Task: estimate the DFT (PBEsol) result for AgF6Re (R-3).
Answer: electronic density of states near the Fermi level (within about 0.2 eV) 0.885 states/eV per atom, spin polarization near E_F 100 % and largest local spin magnetic moment μ_spin 1.096 μ_B

Task: estimate the DFT (PBEsol) result for FH2Tl3 (I4/mmm) (at the lattice parameters of K3H2F).
Answer: electronic density of states near the Fermi level (within about 0.2 eV) 0.118 states/eV per atom

Q: What does DFT (PBEsol) give for LaSiZn (I-4m2) (at the lattice parameters of LaAuSi)?
A: The electronic density of states near the Fermi level (within about 0.2 eV) is 0.628 states/eV per atom, the isotropically averaged Drude plasma energy is 2.527 eV, the basal-plane Drude plasma energy ħω_p is 2.505 eV, the Drude plasma energy ħω_p along the c axis is 2.570 eV, the direction-averaged resistivity scaling figure of merit (ρ_0λ) is 23.21 10⁻¹⁶ Ω m² and the in-plane ρλ product is 25.96 10⁻¹⁶ Ω m².

Task: estimate the DFT (r2SCAN) result for MgS2Se2Sn3 (R3m).
Answer: electronic density of states near the Fermi level (within about 0.2 eV) 0.024 states/eV per atom

Q: What does DFT (LDA) give for CuPdRhZr (Pmmm)?
A: The electronic density of states near the Fermi level (within about 0.2 eV) is 0.194 states/eV per atom and the mean Fermi speed is 4.189 10⁵ m/s.

Q: What does rSCAN give for Al2RhRu (P4/mmm)?
A: The electronic density of states near the Fermi level (within about 0.2 eV) is 0.356 states/eV per atom and the mean Fermi speed is 6.501 10⁵ m/s.

Q: What does DFT (LDA) give for Mg2Pt4Zn2B (I4/mmm)?
A: The electronic density of states near the Fermi level (within about 0.2 eV) is 0.284 states/eV per atom.

Task: estimate the HISS result for ZrCrN (P4/nmm).
Answer: electronic density of states near the Fermi level (within about 0.2 eV) 0.326 states/eV per atom

Q: What does DFT (LDA) give for AgInZn (F-43m)?
A: The electronic density of states near the Fermi level (within about 0.2 eV) is 0.331 states/eV per atom and the mean Fermi speed is 12.90 10⁵ m/s.

Q: What does DFT (r2SCAN) give for Ge3Si2Sn (P3m1)?
A: The electronic density of states near the Fermi level (within about 0.2 eV) is 0.024 states/eV per atom.

Q: What does rev-vdW-DF2 give for FeV2S6 (C2/m)?
A: The electronic density of states near the Fermi level (within about 0.2 eV) is 0.442 states/eV per atom.

Task: estimate the DFT (r2SCAN) result for Ag2BaSi2 (I4/mmm) (biaxial ε_∥ = +1%, (110) plane).
Answer: electronic density of states near the Fermi level (within about 0.2 eV) 0.350 states/eV per atom, strain energy 1.730 meV per atom and mean in-plane stress (negative in compression) 1.277 GPa

Task: estimate the DFT (r2SCAN) result for Hf2NPd (R-3m).
Answer: electronic density of states near the Fermi level (within about 0.2 eV) 0.541 states/eV per atom, mean Fermi speed 4.220 10⁵ m/s, isotropically averaged Drude plasma energy 4.460 eV, basal-plane Drude plasma energy ħω_p 4.999 eV, Drude plasma energy ħω_p along the c axis 3.113 eV and direction-averaged resistivity scaling figure of merit (ρ_0λ) 12.08 10⁻¹⁶ Ω m²

Task: estimate the hybrid DFT (HSE06) result for ZrWIr6 (P-6m2) (on the lattice of TaWIr6).
Answer: electronic density of states near the Fermi level (within about 0.2 eV) 0.284 states/eV per atom

Task: estimate the DFT (LDA) result for Hf2InPd (P4/mmm).
Answer: electronic density of states near the Fermi level (within about 0.2 eV) 0.729 states/eV per atom and mean Fermi speed 4.056 10⁵ m/s

Task: estimate the TM result for IrZn3 (I4/mmm) (at the lattice parameters of Zn3Al).
Answer: electronic density of states near the Fermi level (within about 0.2 eV) 0.388 states/eV per atom and mean Fermi speed 6.566 10⁵ m/s

Task: estimate the DFT (r2SCAN) result for PdPtRhZr (Pmmm).
Answer: electronic density of states near the Fermi level (within about 0.2 eV) 0.752 states/eV per atom, mean Fermi speed 3.435 10⁵ m/s, isotropically averaged Drude plasma energy 4.346 eV and direction-averaged resistivity scaling figure of merit (ρ_0λ) 10.82 10⁻¹⁶ Ω m²

Task: estimate the r2SCAN+rVV10 result for Co2MoTaW2 (Fmm2) (at the lattice parameters of TaNb2MoCo2).
Answer: electronic density of states near the Fermi level (within about 0.2 eV) 0.845 states/eV per atom

Task: estimate the DFT (r2SCAN) result for CHfN2Nb2 (Immm).
Answer: electronic density of states near the Fermi level (within about 0.2 eV) 0.364 states/eV per atom, isotropically averaged Drude plasma energy 6.223 eV and direction-averaged resistivity scaling figure of merit (ρ_0λ) 9.367 10⁻¹⁶ Ω m²

Task: estimate the WC result for ScLaPt2Al2 (P-3m1) (at 4 GPa).
Answer: electronic density of states near the Fermi level (within about 0.2 eV) 0.695 states/eV per atom

Task: estimate the LAK result for CN3V4 (Pmm2) (at the lattice parameters of Ta4CN3).
Answer: electronic density of states near the Fermi level (within about 0.2 eV) 0.746 states/eV per atom

Task: estimate the DFT (PBEsol) result for CoTe5 (P2/m) (P = 2 GPa).
Answer: electronic density of states near the Fermi level (within about 0.2 eV) 0.589 states/eV per atom

Task: estimate the DFT (r2SCAN) result for ordered In0.5Al0.5P0.5Sb0.5 (R3m) (biaxial ε_∥ = -1.2%, (0001) plane).
Answer: electronic density of states near the Fermi level (within about 0.2 eV) 0.034 states/eV per atom, strain energy 3.053 meV per atom and mean in-plane stress (negative in compression) -1.486 GPa

Task: estimate the DFT (PBEsol) result for HfTiIr4Zn2 (P4/mmm).
Answer: electronic density of states near the Fermi level (within about 0.2 eV) 0.120 states/eV per atom, arithmetic mean of the Voigt and Reuss shear moduli 103.4 GPa, E_VRH 271.6 GPa, C11 400.1 GPa, C12 125.1 GPa and C13 201.4 GPa